At the r2SCAN level, orthorhombic In10Nb3Ti in Amm2 shows a ΔHf of -0.2 eV atom⁻¹.
According to HSE06, rhombohedral MgNd2O6Si in R-3 (remark: 4f levels left out) has a calculated energy band gap of 5.8 eV.
At the r2SCAN level, Ti5Si3Te in P21/c shows a mean atomic volume of 16 Å3/atom.
At the r2SCAN+rVV10 level, the (011) surface of Ag2CuAsO4 in P1 shows an E_vac − E_CBM (semilocal DFT) of 4.90 eV and a semilocal IP of 5.21 eV.
According to r2SCAN, a (1-13)-oriented surface of triclinic C9Mo2Nb9 in P-1 has an E_surf of 1.9 J m-2.
According to r2SCAN, rhombohedral HNi2Pt2 in R-3m has a rigidity modulus of 86 GPa and an E of 231 GPa.
According to r2SCAN, rhombohedral AsS2TlZr2 in R-3m has a ΔHf of -1.3 eV atom⁻¹.
According to r2SCAN+rVV10, orthorhombic GaS3Sc in Cmc2_1 has a bulk elastic modulus of 40 GPa.